DFT results

At the HISS level, lead mercury tin telluride (Pb3HgSn2Te6) [Amm2, orthorhombic] shows an electronic density of states near the Fermi level (within about 0.4 eV) of 0.136 states/eV per atom.
According to HSE, gallium aluminum antimonide (Ga3AlSb4) [Amm2, orthorhombic] (+2.4% uniaxial strain along [001]) (remark: without LO-TO splitting) has a highest-frequency Γ mode without LO–TO splitting of 325 cm⁻¹.
According to GGA-PBEsol, the Ti-Zn-Ga compound Ti2ZnGa3 [R-3m, rhombohedral] (on the lattice of Zr2ZnGa3) has an electronic density of states near the Fermi level (within about 0.2 eV) of 0.666 states/eV per atom, a free-carrier plasma energy averaged over all directions of 2.281 eV, an intraband plasma frequency ωp (E ∥ ab) of 2.330 eV, a c-axis Drude plasma frequency of 2.178 eV, a ⟨ρλ⟩ (orientational average) of 22.39 10⁻¹⁶ Ω m² and a basal-plane resistivity scaling figure of merit (ρ0λ) of 21.64 10⁻¹⁶ Ω m².
According to PET-OMat-S (machine-learned potential), the Ti-Ir-Bi compound Ti6IrBi [Pm-3, cubic] has a VRH shear modulus G of 46.74 GPa, a Young's modulus (Voigt–Reuss–Hill average) of 125.6 GPa, an elastic modulus C11 of 216.8 GPa, an elastic modulus C12 of 92.00 GPa, an elastic modulus C44 of 38.47 GPa and a VRH Poisson's ratio of 0.343.
At the DFT-LDA level, ZnCd3SSe2Te [Cm, monoclinic] (remark: doubtful: it includes the strain energy of another functional's geometry) shows a formation energy referenced to the Cm phases of Zn4SSe2Te and Cd4SSe2Te of 13.23 meV/atom.
At the PET-OMat-S (machine-learned potential) level, KTlGeCl6 [F-43m, cubic] (on the lattice of CsKGeCl6) (remark: without LO-TO splitting) shows a highest-frequency Γ mode without LO–TO splitting of 285 cm⁻¹.
According to r²SCAN, wurtzite CdSe [P63mc] (+1.5% uniaxial strain along [11-20], other dimensions held) (remark: doubtful) has a static k value of 10.1. When unstrained CdSe (hexagonal, P63mc) is measured, the static permittivity is 10.6 (298 K).
At the HSE level, Co2Al2SiGe [Imma, orthorhombic] shows a magnetization M of 0.21 Bohr magnetons per atom.
At the MACE-MPA-0 (machine-learned potential) level, nickel cobalt oxide (NiCoO2) [R-3m, rhombohedral] (+2.4% biaxial strain in the (0001) plane) shows a strain energy of 7.018 meV/atom and a mean in-plane stress σ∥ (positive = tensile) of 3.814 GPa.
According to r²SCAN, the Zr-Cu-Ag-Ga compound Zr8CuAgGa2 [P422, tetragonal] has an electronic density of states near the Fermi level (within about 0.4 eV) of 1.043 states/eV per atom, a highest zone-center phonon frequency of the computed cell of 260.6 cm⁻¹ and a formation energy referenced to the I422 phases of Zr4CuGa and Zr4AgGa of -0.686 meV/atom.
At the WC level, AgAl2O3Br [Cm, monoclinic] (remark: doubtful: it includes the strain energy of another functional's geometry) shows a formation energy from the elements of -1.99 eV/atom.
According to HSE06+D3(BJ), Hf2SSeTe2 [P3m1, trigonal] has a volume of 25.2 Å³/atom.